DFT results

Calculations on one In atom on free-standing monolayer 1H-MoS2 with two neighbouring empty S columns (where it lands) with r2SCAN+rVV10 yield a minimum In–S separation of 3.15 Å.